According to r2SCAN+rVV10, a free-standing (-111) film of 6 cation layers cut from monoclinic (P21/c) Hf0.5Zr0.5O2 (Hf and Zr in alternate planes, bare, doped with 1 Ge for Hf per 44 Å² cell, dopants in the middle layers) (remark: not checked against measurements) has a mean change on doping in the bond vectors of cation layer 1 (counted from the surface, mean of both faces) of 0.04 Å, a mean change on doping in the bond vectors of cation layer 2 (counted from the surface, mean of both faces) of 0.07 Å and a mean change on doping in the bond vectors of cation layer 3 (counted from the surface, mean of both faces) of 0.17 Å. According to r2SCAN+rVV10, a Pca2_1 ZrO2 (100) slab in vacuum (6 cation layers) (polar axis c, 1×2 cell, bare, doped with 1 Zn for Zr and 1 O vacancy per 51 Å² cell, dopants in the outermost cation layer) (remark: not checked against measurements) has a mean change on doping in the bond vectors of cation layer 1 (counted from the face near the dopants) of 0.59 Å, a mean change on doping in the bond vectors of cation layer 2 (counted from the face near the dopants) of 0.24 Å, a mean change on doping in the bond vectors of cation layer 3 (counted from the face near the dopants) of 0.08 Å, a mean change on doping in the bond vectors of cation layer 4 (counted from the face near the dopants) of 0.02 Å, a mean change on doping in the bond vectors of cation layer 5 (counted from the face near the dopants) of 0.01 Å and a mean change on doping in the bond vectors of cation layer 6 (counted from the face near the dopants) of 0.01 Å. According to r2SCAN+rVV10, an unsupported 6-cation-layer ZrO2 (-111) slab cleaved from the monoclinic P21/c phase (with 2 H2O taken up on each face, doped with 1 Sr for Zr and 1 O vacancy per 44 Å² cell, dopants in the outermost cation layer) (remark: not checked against measurements; includes a lasting rearrangement of the host) has a mean change on doping in the bond vectors of cation layer 1 (counted from the face near the dopants) of 0.52 Å, a mean change on doping in the bond vectors of cation layer 2 (counted from the face near the dopants) of 0.10 Å, a mean change on doping in the bond vectors of cation layer 3 (counted from the face near the dopants) of 0.04 Å, a mean change on doping in the bond vectors of cation layer 4 (counted from the face near the dopants) of 0.02 Å, a mean change on doping in the bond vectors of cation layer 5 (counted from the face near the dopants) of 0.01 Å and a mean change on doping in the bond vectors of cation layer 6 (counted from the face near the dopants) of 0.00 Å. At the r2SCAN+rVV10 level, a slab model of the antipolar orthorhombic Pbca Hf0.5Zr0.5O2 (001) surface (free-standing, 6 cation layers) (indexed on a 10.0 × 5.2 × 5.1 Å cell, Hf and Zr in alternate planes, bare, doped with 2 N for O and 1 O vacancy per 53 Å² cell, dopants in the outermost cation layer) (remark: not checked against measurements; includes a lasting rearrangement of the host) shows a mean change on doping in the bond vectors of cation layer 1 (counted from the face near the dopants) of 0.70 Å, a mean change on doping in the bond vectors of cation layer 2 (counted from the face near the dopants) of 0.38 Å, a mean change on doping in the bond vectors of cation layer 3 (counted from the face near the dopants) of 0.18 Å, a mean change on doping in the bond vectors of cation layer 4 (counted from the face near the dopants) of 0.04 Å, a mean change on doping in the bond vectors of cation layer 5 (counted from the face near the dopants) of 0.01 Å and a mean change on doping in the bond vectors of cation layer 6 (counted from the face near the dopants) of 0.01 Å. At the r2SCAN+rVV10 level, a free-standing (101) film of 6 cation layers cut from anatase (I41/amd) TiO2 (2×1 cell, bare, doped with 2 La for Ti and 1 O vacancy per 39 Å² cell, dopants in the middle layers) (remark: not checked against measurements) shows a mean change on doping in the bond vectors of cation layer 1 (counted from the surface, mean of both faces) of 0.05 Å, a mean change on doping in the bond vectors of cation layer 2 (counted from the surface, mean of both faces) of 0.21 Å and a mean change on doping in the bond vectors of cation layer 3 (counted from the surface, mean of both faces) of 0.67 Å. At the r2SCAN+rVV10 level, an unsupported 6-cation-layer ZrO2 (001) slab cleaved from the monoclinic P21/c phase (2×1 cell, bare, doped with 1 Ca for Zr and 1 O vacancy per 54 Å² cell, dopants in the middle layers) (remark: not checked against measurements; the doped film is only metastable) shows a mean change on doping in the bond vectors of cation layer 1 (counted from the surface, mean of both faces) of 0.15 Å, a mean change on doping in the bond vectors of cation layer 2 (counted from the surface, mean of both faces) of 0.28 Å and a mean change on doping in the bond vectors of cation layer 3 (counted from the surface, mean of both faces) of 0.45 Å. According to r2SCAN+rVV10, a free-standing (111) film of 6 cation layers cut from polar orthorhombic (Pca21) Hf0.5Zr0.5O2 (polar axis c, Hf and Zr in alternate planes, with 1 × (OH⁻ added on the positive face and H⁺ added on the negative face), doped with 2 La for Hf and 1 O vacancy per 45 Å² cell, dopants in the outermost cation layer at the polarization's positive face) (remark: not checked against measurements) has a mean change on doping in the bond vectors of cation layer 1 (counted from the polarization's positive face) of 0.52 Å, a mean change on doping in the bond vectors of cation layer 2 (counted from the polarization's positive face) of 0.12 Å, a mean change on doping in the bond vectors of cation layer 3 (counted from the polarization's positive face) of 0.03 Å, a mean change on doping in the bond vectors of cation layer 4 (counted from the polarization's positive face) of 0.01 Å, a mean change on doping in the bond vectors of cation layer 5 (counted from the polarization's positive face) of 0.00 Å and a mean change on doping in the bond vectors of cation layer 6 (counted from the polarization's positive face) of 0.00 Å. At the r2SCAN+rVV10 level, a Pca2_1 ZrO2 (001) slab in vacuum (6 cation layers) (polar axis c, 1×2 cell, with 2 × (OH⁻ added on the positive face and H⁺ added on the negative face), doped with 1 Sn for Zr per 53 Å² cell, dopants in the middle layers) (remark: not checked against measurements) shows a mean change on doping in the bond vectors of cation layer 1 (counted from the polarization's positive face) of 0.02 Å, a mean change on doping in the bond vectors of cation layer 2 (counted from the polarization's positive face) of 0.04 Å, a mean change on doping in the bond vectors of cation layer 3 (counted from the polarization's positive face) of 0.08 Å, a mean change on doping in the bond vectors of cation layer 4 (counted from the polarization's positive face) of 0.03 Å, a mean change on doping in the bond vectors of cation layer 5 (counted from the polarization's positive face) of 0.02 Å and a mean change on doping in the bond vectors of cation layer 6 (counted from the polarization's positive face) of 0.01 Å.